First-principles data

## RbK₂VO₄ in I4̄2m
DFT (r2SCAN) results
energy separation between the two highest valence bands: 0.04 eV

## SnGe<sub>2</sub>Se<sub>2</sub>S in Cmc2<sub>1</sub>, no. 36
r²SCAN+rVV10 results
energy separation between the two highest valence bands: 0.32 eV

## AgCdAlTe<sub>3</sub> in Cm, no. 8
r²SCAN+rVV10 results
energy separation between the two highest valence bands: 0.40 eV

## C<sub>8</sub>H<sub>6</sub>Br<sub>4</sub> in P-1, no. 2
r²SCAN+rVV10 results
energy separation between the two highest valence bands: 0.44 eV

## Cs<sub>2</sub>AgF<sub>3</sub> in C2/c, no. 15
DFT (r2SCAN) results
energy separation between the two highest valence bands: 0.00 eV

## WMoTe<sub>2</sub>Se<sub>2</sub> in P-6m2, no. 187
r²SCAN+rVV10 results
energy separation between the two highest valence bands: 0.37 eV

## BaCaBiBr in R-3m, no. 166
r²SCAN+rVV10 results
energy separation between the two highest valence bands: 0.00 eV

## AsSe in P212121
r²SCAN+rVV10 results
energy separation between the two highest valence bands: 0.03 eV